rock-salt hafnium mononitride in Fm-3m, dilute Cd dopant / r2SCAN / solution energy of Cd on the Hf site: 3.21 eV / solution energy of Cd on the Hf site at saturation: 3.21 eV / change in supercell volume on replacing one hafnium atom with cadmium: 3.3 Å3